indium gallium oxide (amorphous, 1 In per 1 Ga), Ga atom (neighbours O at 1.83, 1.84 and 1.90 Å; nearest metal Ga at 3.17 Å; 1.62 Å from the defect) with the most spin in its sphere at an O vacancy (charge +1; the missing O was bonded to 1 In and 2 Ga; nearest metals Ga at 1.6 Å, In at 2.1 Å, Ga at 2.8 Å, In at 3.4 Å and Ga at 3.5 Å) | r²SCAN (remark: a learned potential made the glass) | s contribution to the local spin moment in the PAW sphere: 0.073 electrons | on-site p spin magnetisation within the PAW radius: 0.088 electrons | on-site d spin population (PAW sphere): 0.012 electrons